Calculations on NbMoO5Cl (Pm) with r2SCAN+rVV10 yield an enthalpy of formation of -2.28 eV/atom.
With HSE06, we obtain for LiZn(CO3)(OH) (Pmn21) an enthalpy of formation of -1.63 eV/atom.
With r2SCAN+rVV10, we obtain for RhTeCl (P-3m1) an enthalpy of formation of -0.69 eV/atom.
Calculations on Tl3VO4 (thallium(I) orthovanadate) (Ama2) with r2SCAN yield an enthalpy of formation of -1.66 eV/atom.